ZnInGaO4 in R3m, substitutional tin impurity at the gallium site, modeled as ordered, q = +1 defects at 1E20/cm³, 300 K, single-mode relaxation-time approximation, no phonon scattering by electrons or holes; r2SCAN + T-matrix and Boltzmann transport (remark: this method missed its lab check on dopants that give free carriers; the defect's scattering is probably a little low; the real, disordered material conducts heat much less well); phonon mean-free-path threshold below which 50% of heat conduction occurs: 180 nm